DFT results

crystal & system & theory & remark & highest zone-center phonon [cm-1] \\
\hline
CuAu-ordered GaSb$_{0.5}$As$_{0.5}$ & under biaxial strain of -1.6% in the (110) plane & LDA & without LO-TO splitting & 255 \\